Simulation summary

Be2HCl3 [C2] by r²SCAN+rVV10 → ρ 1.89 g cm⁻³, E$_{coh}$ 3.60 eV per atom
tetragonal strontium lanthanum scandium oxide SrLa$_2$Sc$_2$O$_7$ [I4/mmm, no. 139] by PBE0 → net magnetization 0.00 μB/atom
cubic lithium iron aluminum hydride LiFeAlH$_6$ [F$\bar{4}$3m, no. 216] by r²SCAN, harmonic → r2SCAN-calculated lowest optical vibrational frequency at Γ (minus sign for imaginary modes) -344 cm⁻¹, r2SCAN wavenumber of the highest optical mode at Γ excluding the non-analytical term 2087 cm⁻¹, r2SCAN frequency of the softest cell-doubling mode (imaginary shown as negative) -323 cm⁻¹, r²SCAN minimum phonon frequency (negative if imaginary, otherwise set to 0) -344 cm⁻¹, phonon cutoff frequency from r2SCAN 2119 cm⁻¹
triclinic cesium strontium sulfide Cs$_{34}$Sr$_7$S$_{24}$ [P1, no. 1] by DFT-HSE06 → computed bandgap 2.93 eV